crystal; symmetry; system; functional; result
(100)-oriented AlAs8Si5 surface; No. 111; -; r2SCAN meta-GGA; surface energy 0.62 J/m2
(010)-oriented Mg2NdNi surface; No. 63; -; PET-MAD; adsorption energy of whole N2 by a learned potential, which relaxed the structures -1.59 eV
BaLa3Ni6Pr2; No. 11; pair: Ba La; a learned potential, in random cells that it relaxed and DFT didn't; ordering energy by a learned potential, in cells that it relaxed and DFT didn't 12 meV per atom
Ni4SrTh3; No. 59; -; r²SCAN+rVV10; volume 22.6 Å³/atom